Calculated properties

r2SCAN+rVV10//rev-vdW-DF2 run on SiBrI3 adsorbed on Si-terminated C49-TiSi2(021) (axes a < c < b) (remark: the same calculation in rev-vdW-DF2 missed its lab check; some starts fell apart, so it may be short-lived) finished: chemisorption or physisorption energy (negative if bound) = -0.59 eV, E_form using HBr, SiH₄, HI and H₂ gases as references = -3.43 eV
rev-vdW-DF2//r2SCAN+rVV10 run on adsorbed OH on Si(111):F with every surface Si site bearing one F, adsorbed as the whole molecule, 0.87 per square nanometre (remark: not checked against measurements; an idealized termination; a bond of the surface opens) finished: E_slab+ads − E_slab − E_ads,free = -2.65 eV
ωB97M-V//r2SCAN+rVV10 run on Pt(MeCp)Me3 adsorbed on GaN(0001), with OH on three in four of the top Ga atoms and H2O on the rest, adsorbed as the whole molecule, 0.95 per square nanometre (remark: not checked against measurements; the slab has an unscreened polarization field; the surface is metastable, as it has a lower form) finished: E_slab+ads − E_slab − E_ads,free = -0.71 eV
rev-vdW-DF2 run on NH₃(ads) on CH₂CHCH₂-precovered Ru(0001) with a CH₂CHCH₂ areal density of 2.9 × 10^14 cm⁻², supercell area of 1.02 nm² (remark: this method missed its lab check on clean surfaces) finished: chemisorption or physisorption energy (negative if bound) = -0.68 eV, E_ads − E_ads(clean surface), positive if weaker = 0.51 eV